Simulation summary

Task: estimate the DFT-PBEsol result for TlAlPo2 (I4/mcm) (remark: doubtful: the gap is so narrow that the bands may be crossed or inverted).
Answer: calculated min. direct gap 0.030 eV

Q: What does HSE06+D3 give for a 2D sheet of calcium cadmium iodide Ca2CdI6 (P-31m) (1L nanosheet)?
A: The calculated min. direct gap is 4.058 eV.

Q: What does DFT-HSE06 give for the (10-10) surface of CaLa2ZrO6 (R-3) (3.4 Å film)?
A: The calculated min. direct gap is 4.257 eV.

Q: What does DFT-HSE06 give for the (100) surface of CsLi2Sb (Pmmn) (14.3 Å film)?
A: The calculated min. direct gap is 1.713 eV.

Q: What does rev-vdW-DF2 give for a sheet of Mg3Sn5O8 (Cmm2) (2 layers)?
A: The calculated min. direct gap is 1.344 eV.

Task: estimate the DFT-HSE06 result for the (010) surface of Pb3SSe2 (C2/c) (12.8 Å film).
Answer: calculated min. direct gap 1.610 eV

Task: estimate the evGW0@r2SCAN result for a 2D sheet of In2TeSe (P-3m1) (1L nanosheet).
Answer: calculated min. direct gap 2.676 eV

Q: What does HSE12s give for the (010) surface of scandium aluminum oxide ScAlO3 (P21/m) (11.3 Å thick film)?
A: The calculated min. direct gap is 5.268 eV.

Q: What does DFT-HSE06 give for the (11-20) surface of Na2Li2CaBi2 intermetallic (R-3m) (9.9 Å thick film)?
A: The calculated min. direct gap is 1.003 eV.

Q: What does LAK give for the (0001) surface of Mg3Bi2 intermetallic (R-3c) (11.5 Å thick film)?
A: The calculated min. direct gap is 0.784 eV.

Task: estimate the HISS result for a 2D sheet of In3Ga5Se4S4 (Pm) (2L).
Answer: calculated min. direct gap 2.612 eV and m_h* (harmonic average over directions) 6.842 m_e

Q: What does DFT-HSE06 give for the (100) surface of Zn2CdTe3 (Cmc21) (19.7 Å film)?
A: The calculated min. direct gap is 2.286 eV.

Q: What does HSE06+D3 give for SiSe (Cmc21) (remark: doubtful)?
A: The calculated min. direct gap is 0.715 eV and the m_h* (harmonic average over directions) is 0.361 m_e.

Q: What does HISS give for the wurtsalt ZnZrN2(11-20) surface (8.2 Å thick film)?
A: The calculated min. direct gap is 3.660 eV.

Task: estimate the DFT-HSE06 result for the MgZn2S2Te(100) surface (Imm2) (6.0 Å thick film).
Answer: calculated min. direct gap 2.510 eV

Task: estimate the DFT-PBEsol result for the CaZnTeO5(110) surface (C2/c) (10.1 Å thick film).
Answer: calculated min. direct gap 2.137 eV